Task: estimate the PBEsol result for the point defect P_N in MnCN2 (No. 166) (site fraction 1/16).
Answer: net magnetic moment of the simulation cell (spin only) 0.000 μB and maximum atom-resolved spin moment 4.135 μB

Q: What does HISS give for Mn substituting for V in paramontroseite VO2 (Pnma) (1 in 8)?
A: The net magnetic moment of the simulation cell (spin only) is 10 μB and the maximum atom-resolved spin moment is 2.787 μB.

Task: estimate the optB88-vdW result for the point defect P_O (site 7 of 7) in CsHS2O7 (No. 2) (site fraction 1/28).
Answer: net magnetic moment of the simulation cell (spin only) 1.001 μB and maximum atom-resolved spin moment 0.392 μB

Q: What does PBEsol give for the point defect Ni_Cu in Cu2TlAlSe4 (No. 121) (site fraction 1/8) (remark: doubtful: the moment doesn't fit the electron count, so bands are partly filled on this k-mesh)?
A: The net magnetic moment of the simulation cell (spin only) is 1.149 μB and the maximum atom-resolved spin moment is 0.697 μB.

Task: estimate the PBEsol result for the point defect P_O (next to 2 Zr) in Ruddlesden-Popper Ba2ZrO4 (site fraction 1/20).
Answer: net magnetic moment of the simulation cell (spin only) 1 μB and maximum atom-resolved spin moment 0.407 μB

Q: What does r2SCAN give for a neutral Lu interstitial in Ra2LuSbO6 (Fm-3m) (30-atom cell) (remark: doubtful: the moment doesn't fit the electron count, so bands are partly filled on this k-mesh)?
A: The net magnetic moment of the simulation cell (spin only) is 1.5 μB and the maximum atom-resolved spin moment is 0.116 μB.

Task: estimate the r2SCAN+D3(BJ)-ATM result for the point defect V_As[0] (site 4 of 5) in B6As5Sb (No. 6) (supercell of 48 atoms).
Answer: net magnetic moment of the simulation cell (spin only) 1 μB and maximum atom-resolved spin moment 0.254 μB

Q: What does r2SCAN give for Zn substituting for Li in KLiSO4 (P31c) (1 in 6)?
A: The net magnetic moment of the simulation cell (spin only) is 1 μB and the maximum atom-resolved spin moment is 0.178 μB.